First-principles data

Compound  Symmetry  Case  Functional  Remark  Maximum local spin moment [μ_B]
Na₄CoO₄  P1̄  -  DFT (PBEsol)  not the ground state  2.912
Na2FeBr4  Cmmm  -  r2SCAN+rVV10  -  3.642
TiS  P63/mmc  Fe substituting for Ti, 1 in 18  hybrid DFT (HSE06)  -  3.104
AlNbO₄  C2/c  neutral niobium-on-aluminum antisite, 24-atom cell  DFT (r2SCAN)  doubtful: the result may have an error that comes from the set-up or the analysis  0.369
Cs₂CuMnI₆  I4/mmm  -  M06-SX  -  4.389
RbCeSe₂  R3̄m  (112̄0)-oriented surface, 4.3 Å film  DFT (r2SCAN)  doubtful: the cell isn't fully relaxed  0.988
CsVSSe2  P-1  (010) surface, 19.7 Å film  hybrid DFT (HSE06)  -  1.530
Sr2CoTcO6  I4/m  (100) surface, 5.5 Å film  hybrid DFT (HSE06)  not the ground state  2.506
Cd₄FeOSe₄  I4̄  (100)-oriented surface, 4.5 Å film  r2SCAN+rVV10  -  3.675
CoPtF₆  R3̄  -  r2SCAN+rVV10  -  2.686
MgZnPbMnO₆  R3  -  HLE16  -  3.455
CoAg3Al3  R3m  (11-20) surface, 7.1 Å film  DFT (r2SCAN)  -  1.866
Ba₂RuN₂  I4/mmm  neutral nitrogen vacancy, 25-atom cell  DFT (r2SCAN)  doubtful  0.919
pseudolyonsite (Cu₃V₂O₈)  -  iron-for-copper substitution (site 2 of 2), 1 in 6  hybrid DFT (HSE06)  not the ground state; doubtful  3.728
pyrochlore Y₂Mo₂O₇  -  -  HISS  -  1.337
Sb₂Se₂Te  R3m  nickel-for-antimony substitution (next to 3 Se and 3 Te), 1 in 14  rVV10  -  0.619